{"compound": "glassy Ga2O3", "system": "O vacancy holding two H (charge +2)", "method": "DFT-r2SCAN", "remark": "not checked against measurements; a learned potential made the glass; with the core hole its sign may differ", "1σ scatter of initial-state O 1s core-level binding-energy shifts over 8 sites, each averaged over the O (excluding hydroxyl O) within 4 Å of the defect, with respect to the same atoms in the defect-free structure [eV]": 0.05}
{"compound": "amorphous phase of In-Ga-Zn-O with 4:2:3 cation stoichiometry", "system": "interstitial H (charge +1)", "method": "DFT-r2SCAN", "remark": "not checked against measurements; a learned potential made the glass; with the core hole its sign may differ; some sites aren't minima in HSE06; some sites include a lasting rearrangement of the glass", "1σ scatter of initial-state O 1s core-level binding-energy shifts over 24 sites, each averaged over the O (excluding hydroxyl O) within 4 Å of the defect, with respect to the same atoms in the defect-free structure [eV]": 0.08}
{"compound": "amorphous phase of In-Ga-Zn-O with 10:1:1 cation stoichiometry", "system": "O vacancy holding one H (charge -1; with two electrons trapped on metals)", "method": "DFT-r2SCAN", "remark": "not checked against measurements; a learned potential made the glass; with the core hole its sign may differ; most sites may ionize in a larger cell; some sites aren't minima in HSE06; some sites include a lasting rearrangement of the glass; most sites are probably less stable than at charge +1", "scatter (1σ) of the initial-state O 1s binding-energy shift among 23 sites, each averaged over the O within 4 Å of the defect, relative to the same atoms without it [eV]": 0.10}